DFT results

Crystal; Symmetry; System; Method; Median mean free path Λ of thermal energy carriers [nm]; Median vg of heat-carrying phonons [km/s]; Median lifetime of heat-carrying phonons [ps]
rhombohedral NdOF; R3̄m; 300 K; r2SCAN meta-GGA; 30; 2.9; 10
Sr2MnWO6; P21/c; at 600 K; r2SCAN+U; 9.7; 2.8; 3.7